Calculated properties

Task: estimate the r²SCAN+rVV10 result for (cyclopentadienyl)tris(dimethylamido)hafnium adsorbed on a full inhibitor layer of (dimethylamino)trimethylsilane (bound by SiMe3(NMe2) → SiC5H14N* + ½ H2; 1.9 per nm²) on bare (0001) face of ruthenium (lateral cell area: 1.57 nm²).
Answer: shortest distance from the molecule's Hf to an inhibitor's H 3.16 Å, height of the precursor's Hf above the undisturbed layer's top heavy atom 2.8 Å and net Bader charge of the adsorbed molecule 0.01 e

Task: estimate the RPBE on rev-vdW-DF2 geometries result for isolated Re atom on defective free-standing ML 1H-TaS₂ (one V_S, upper S sublayer) (remark: the same calculation in r2SCAN+rVV10 missed its lab check; a second code binds it more weakly).
Answer: binding energy (at its deepest site, against the free atom, positive if bound) 4.53 eV and energy relative to the free atom (at the transition state for passing through) -2.35 eV

Task: estimate the r²SCAN with HSE06 band edges result for C on the O site in B-tantalum pentoxide in C2/c (site 8f (2 × Ta, mean bond length 1.92 Å)) (remark: the host's gap is unsure).
Answer: transition level above valence band (+4/+2) 2.95 eV, transition level below conduction band (+4/+2) 1.79 eV, transition level above valence band (+2/+1) 3.23 eV and transition level below conduction band (+2/+1) 1.51 eV

Q: What does DFT-HSE06 give for B on the Zn site in zinc selenide (ZnSe) (charge state +1)?
A: The distance from B to Se (the 4 nearest Se) is 2.13 Å and the stretching force constant between B and Se (the 4 nearest Se) is 4.0 eV/Å².